When P-3m1 SiTe2(10-10) on P63mc AlN(10-10) is calculated with r²SCAN+rVV10 with HSE06 band edges (remark: this method failed a lab check: a barrier's change between two metals on one substrate), the n-type Schottky barrier height is 3.07 eV and the p-type Schottky barrier height is 2.58 eV.
We ran r²SCAN+rVV10 with HSE06 band edges on cubic yttrium hexaboride (111) on a rhombohedral CaPdF6(01-12) substrate (remark: this method failed a lab check: a barrier's change between two metals on one substrate) and found that its n-type Schottky barrier height is 0.550 eV and its p-type Schottky barrier height is 3.88 eV.
We ran r²SCAN with HSE06 band edges on In on InAlP2(001) (remark: this method failed a lab check: a barrier's change between two contacts on one III–V crystal; this method failed a lab check: a barrier's change between two nitrides or other such compounds on Si or Ge) and found that its n-type Schottky barrier height is 1.23 eV and its p-type Schottky barrier height is 0.999 eV.
We ran r²SCAN with HSE06 band edges on the boron arsenide (110)/yttrium interface (remark: this method failed a lab check: a barrier's change between two contacts on one III–V crystal; this method failed a lab check: a barrier's change between two nitrides or other such compounds on Si or Ge) and found that its n-type Schottky barrier height is 1.52 eV and its p-type Schottky barrier height is 0.245 eV.
When the Cd2SeTe(001)/trivanadium silicide interface is calculated with r²SCAN with HSE06 band edges (remark: this method failed a lab check: a barrier's change between two contacts on one III–V crystal; this method failed a lab check: a barrier's change between two nitrides or other such compounds on Si or Ge), the n-type Schottky barrier height is -0.141 eV and the p-type Schottky barrier height is 1.24 eV.
When P63/mmc Ti(0001) on P-4m2 CdZnTe2(001) [zincblende (100)], fit 4 is calculated with r²SCAN+rVV10 with HSE06 band edges (remark: this method failed a lab check: a barrier's change between two metals on one substrate), the n-type Schottky barrier height is 0.694 eV and the p-type Schottky barrier height is 0.835 eV.
We ran r²SCAN+rVV10 with HSE06 band edges on P63/mmc PdTe(0001) on R-3c Ga2O3(0001) (remark: this method failed a lab check: a barrier's change between two metals on one substrate) and found that its n-type Schottky barrier height is 1.81 eV and its p-type Schottky barrier height is 2.83 eV.
When the indium arsenide (001)/rhodium germanide interface is calculated with r²SCAN with HSE06 band edges (remark: this method failed a lab check: a barrier's change between two contacts on one III–V crystal; this method failed a lab check: a barrier's change between two nitrides or other such compounds on Si or Ge), the n-type Schottky barrier height is -0.318 eV and the p-type Schottky barrier height is 0.567 eV.
When titanium disilicide (021) [Cmcm] on a cubic cadmium fluoride (110) substrate is calculated with r²SCAN+rVV10 with HSE06 band edges (remark: this method failed a lab check: a barrier's change between two metals on one substrate), the n-type Schottky barrier height is 0.473 eV and the p-type Schottky barrier height is 4.75 eV.
We ran r²SCAN+rVV10 with HSE06 band edges on Cmcm Pd3S(001) on P42/nmc ZrO2(100) (remark: this method failed a lab check: a barrier's change between two metals on one substrate) and found that its n-type Schottky barrier height is 2.13 eV and its p-type Schottky barrier height is 3.56 eV.
When P213 RhSi(110) on P42/mnm SnO2(110), fit 4 is calculated with r²SCAN+rVV10 with HSE06 band edges (remark: this method failed a lab check: a barrier's change between two metals on one substrate), the n-type Schottky barrier height is -0.105 eV and the p-type Schottky barrier height is 2.96 eV.
When tetragonal niobium arsenide (001) on a cubic gallium phosphide (100) substrate is calculated with r²SCAN+rVV10 with HSE06 band edges (remark: this method failed a lab check: a barrier's change between two metals on one substrate), the n-type Schottky barrier height is 1.64 eV and the p-type Schottky barrier height is 0.568 eV.
We ran r²SCAN+rVV10 with HSE06 band edges on hexagonal manganese arsenide (10-10) on a cubic zinc sulfide (100) substrate (remark: this method failed a lab check: a barrier's change between two metals on one substrate) and found that its n-type Schottky barrier height is 1.70 eV and its p-type Schottky barrier height is 1.71 eV.
We ran r²SCAN with HSE06 band edges on the gallium arsenide (001)/magnesium interface (remark: this method failed a lab check: a barrier's change between two contacts on one III–V crystal; this method failed a lab check: a barrier's change between two nitrides or other such compounds on Si or Ge) and found that its n-type Schottky barrier height is 0.353 eV and its p-type Schottky barrier height is 0.872 eV. Experimentally, Mg on GaAs has a Schottky barrier for electrons of 0.66 eV (n-type, C-V) and a Schottky barrier for holes of 0.55 eV (p-type, I-V).
We ran r²SCAN with HSE06 band edges on the indium arsenide (001)/tantalum nitride interface (remark: this method failed a lab check: a barrier's change between two contacts on one III–V crystal; this method failed a lab check: a barrier's change between two nitrides or other such compounds on Si or Ge) and found that its n-type Schottky barrier height is -0.0741 eV and its p-type Schottky barrier height is 0.323 eV.
When the niobium pentoxide (110) (B-type pentoxide structure)–platinum(001) interface is calculated with r²SCAN+rVV10 with HSE06 band edges, the n-type Schottky barrier height is 1.59 eV.
When Cu(001) on CuAlO2(01−12) (delafossite structure) is calculated with r²SCAN+rVV10 with HSE06 band edges, the n-type Schottky barrier height is 1.73 eV.
We ran r²SCAN+rVV10 with HSE06 band edges on cubic silver(111) on a cubic cobalt triantimonide (110) substrate (remark: this method failed a lab check: a barrier's change between two metals on one substrate) and found that its n-type Schottky barrier height is 0.706 eV and its p-type Schottky barrier height is 0.0885 eV.
When cubic platinum(100) on a cubic rubidium iodide (100) substrate is calculated with r²SCAN+rVV10 with HSE06 band edges (remark: this method failed a lab check: a barrier's change between two metals on one substrate), the n-type Schottky barrier height is 1.76 eV and the p-type Schottky barrier height is 2.85 eV.
When the strontium hafnate (001) (orthorhombic perovskite structure)–chromium(110) interface is calculated with r²SCAN+rVV10 with HSE06 band edges, the n-type Schottky barrier height is 1.17 eV.
When tetragonal Ba2Nb5O9(001) on a cubic calcium selenide (100) substrate is calculated with r²SCAN+rVV10 with HSE06 band edges (remark: this method failed a lab check: a barrier's change between two metals on one substrate), the n-type Schottky barrier height is 1.59 eV and the p-type Schottky barrier height is 1.25 eV.
When cubic actinium dihydride (111) on a cubic sodium bromide (100) substrate, lattice match 3 is calculated with r²SCAN+rVV10 with HSE06 band edges (remark: this method failed a lab check: a barrier's change between two metals on one substrate), the n-type Schottky barrier height is 0.577 eV and the p-type Schottky barrier height is 4.76 eV.
When the silicon(111)/trimolybdenum silicide interface is calculated with r²SCAN with HSE06 band edges, the n-type Schottky barrier height is 0.625 eV and the p-type Schottky barrier height is 0.494 eV.
We ran r²SCAN+rVV10 with HSE06 band edges on cubic platinum(111) on a hexagonal indium nitride (0001)A substrate (remark: this method failed a lab check: a barrier's change between two metals on one substrate) and found that its n-type Schottky barrier height is -0.197 eV and its p-type Schottky barrier height is 0.881 eV.
We ran r²SCAN with HSE06 band edges on the beryllium telluride (110)/tungsten carbide interface (remark: this method failed a lab check: a barrier's change between two contacts on one III–V crystal; this method failed a lab check: a barrier's change between two nitrides or other such compounds on Si or Ge) and found that its n-type Schottky barrier height is 1.65 eV and its p-type Schottky barrier height is 0.758 eV.
When orthorhombic diniobium carbide (100) on a rhombohedral barium hexafluorostannate (11-20) substrate, lattice match 2 is calculated with r²SCAN+rVV10 with HSE06 band edges (remark: this method failed a lab check: a barrier's change between two metals on one substrate), the n-type Schottky barrier height is 0.796 eV and the p-type Schottky barrier height is 6.95 eV.
When Ta(110) on Ta2O5(110) (B-type pentoxide structure) is calculated with r²SCAN+rVV10 with HSE06 band edges, the n-type Schottky barrier height is 0.669 eV. Experimentally, Ta on Ta2O5 has a Schottky barrier for electrons of 1.5 eV (passive film grown on the metal, in electrolyte, internal photoemission).
When P4/mbm Hf3Si2(100) on F-43m ZnS(110) is calculated with r²SCAN+rVV10 with HSE06 band edges (remark: this method failed a lab check: a barrier's change between two metals on one substrate), the n-type Schottky barrier height is 1.35 eV and the p-type Schottky barrier height is 2.05 eV.
When Ti3C2Cl2/1L platinum diselenide is calculated with r²SCAN+rVV10 with HSE06 band edges (remark: this method failed a lab check: a barrier's change between two contacts, against spectra), the n-type Schottky barrier height is 0.538 eV and the p-type Schottky barrier height is 1.20 eV.
We ran r²SCAN+rVV10 with HSE06 band edges on Pnma Ni2Si(001) on Fm-3m Na2Te(110) (remark: this method failed a lab check: a barrier's change between two metals on one substrate) and found that its n-type Schottky barrier height is 0.869 eV and its p-type Schottky barrier height is 1.85 eV.
We ran r²SCAN+rVV10 with HSE06 band edges on cubic aluminum(100) on a cubic sodium iodide (110) substrate, lattice match 4 (remark: this method failed a lab check: a barrier's change between two metals on one substrate) and found that its n-type Schottky barrier height is 2.16 eV and its p-type Schottky barrier height is 2.30 eV.
When the Ga2AsSb(001)/zinc interface is calculated with r²SCAN with HSE06 band edges (remark: this method failed a lab check: a barrier's change between two contacts on one III–V crystal; this method failed a lab check: a barrier's change between two nitrides or other such compounds on Si or Ge), the n-type Schottky barrier height is 0.364 eV and the p-type Schottky barrier height is 0.0478 eV.